Calculated properties

Compound, Space group, Case, Functional, Remark, Result
Zn2Au5Mn, Pbam, "neutral manganese antisite on the zinc site, 32-atom simulation cell, with respect to the elemental phases", r2SCAN, -, formation energy -0.3 eV
BiTeO3I, P2_1/c, "neutral tellurium antisite on the iodine site, simulation box of 24 atoms", LDA, -, net spin moment of the cell 1.001 μB; largest spin moment on one atom 0.398 μB
Zr5In3, -, "(110) film, about 8 Å thick ({101} on the underlying tetragonal axes), with Al for the outermost In", HSE06, -, work function 4.1 eV
CuLiNaAs, Ama2, -, PBEsol, doubtful: the gap is so narrow that the bands may be inverted, hole mass (harmonic mean over directions) 0.395 m_e